Simulation summary

crystal; space group; system; method; electron effective mass [m_e]
bismuth sodium titanate (NaBiTi2O6); C2/c; -; HISS; 1.87
YbNaO2; R-3m; -; r²SCAN+rVV10; 0.40
ZnHgSe2; Pmc21; -; r2SCAN; 0.05
SrBaHf2O6; P4/mmm; -; r2SCAN; 0.48
Mg3Cd2S3Se2; Imm2; -; PBEsol; 0.18
Mg5HgSTe5; Pmm2; on the lattice of Cd5HgSTe5; PBEsol; 0.15
AuLiH2S2; Pm; -; PBEsol; 0.23
carbon dioxide (CO2); P42/mnm; -; HISS; 0.71